First-principles data

When In₃AgCs₂Te₆ in C2/c is calculated with r²SCANh, the calculated VBM–CBM gap is 2.02 eV.

When ThW6Te8 in R-3 is calculated with r²SCAN+rVV10, the formation energy per atom is -0.19 eV atom⁻¹.

We ran r²SCAN+rVV10 on Sn₂Zr₁₁Te₃ in F222 and found that its mass per unit volume is 7.54 g/cm3, its signed distance to the hull of all other phases (positive above) is 68 meV per atom, its cohesive energy (E_coh) is 5.58 eV atom⁻¹ and its Fermi-level density of states is 0.87 per eV per atom.

When ordered Sn₀.₅Si₀.₅Se₂ in I4̄2m is calculated with DD-r²SCANH with spin-orbit coupling, the calculated VBM–CBM gap is 1.37 eV.

When MgCs₂Cl₄ in Fd3̄m is calculated with r²SCAN, the shear modulus μ is 6 GPa and the modulus of elasticity is 16 GPa.

As measured, La2NiO4 (Fmmm) has a density of 7.02 g/cm³ (powder, 298 K, from literature cell parameters, X-ray density). We ran r²SCAN+U on La2NiO4 in P42/ncm and found that its mass per unit volume is 6.95 g/cm3.

When BeZnTe₂ in I4̄2d is calculated with r²SCAN, the net magnetization is 0.00 μB per atom.

We ran r²SCAN on WCs₂O₂F₄ in Cm and found that its shear modulus μ is 12 GPa and its modulus of elasticity is 31 GPa.

When Mg₆Ge₂C₃ in C2/m is calculated with HSE06, the calculated VBM–CBM gap is 0.58 eV.

When V₄Nb₂O₉ in P1̄ is calculated with r²SCAN+DMFT at 600 K with no U on the anions, paramagnetic, at long wavelengths, the static electronic refractive index (DFT+DMFT) is 2.74.

When the (010) surface plane of CdSbO₂Br in Cmcm is calculated with r²SCAN, the surface formation energy is 0.25 J/m².

When Ta₂CaNaO₆ in Pmn2₁ is calculated with r²SCAN, the average volume per atom is 12.0 Å³/atom.